Compound  Case  Functional  Remark  Result
amorphous oxide with a metal composition of In:Ga:Zn = 2:2:1  O atom (bonded to 2 In, 1 Ga and 1 Zn at 1.88 to 2.36 Å), quenched sample no. 5, free of defects  HSE06 on r2SCAN geometries  such values missed their lab check; a learned potential made the glass; the sign means little, as η is near 1  C_Q (e²qQ/h) of ¹⁷O -2.21 MHz
H₃PO₄-induced splitting of Si(OH)₂F-OSi(OH)₃ (SiO₂ model cluster) at its Si–O bond under aqueous conditions  3 additional explicit water molecules, 1 M etchant, associative mechanism  ωB97M-V/C-PCM//B3LYP-D4  this method missed its lab check  product-complex free energy at 25 °C, referenced to the free reactants 41.7 kJ mol⁻¹
EtSH adsorbed on Si(100)-(2×1), with one H on each dimer atom  undissociated, 0.85 molecules/nm²  RPBE-D3//r2SCAN+rVV10  not checked against measurements  binding energy to the surface (negative if bound) -0.27 eV
third intermediate in the aqueous cleavage of the Si-N bond of Si(NH2)2-NH in the ring Si(NH2)2NH(SiH2NH) (a cluster model of silicon nitride) by acid hydrolysis with H3O⁺  3 further explicit waters, etchant at 1 mol/L, associative path; at this point: adduct  ωB97M-V/SMD//B3LYP-D4  -  WBI(Si–N_leaving) 0.62; charge of the central Si in Knizia's intrinsic atomic orbital scheme 1.74 e; IAO charge q(N) of the leaving atom -1.18 e; Wiberg bond order of the new Si–O bond 0.76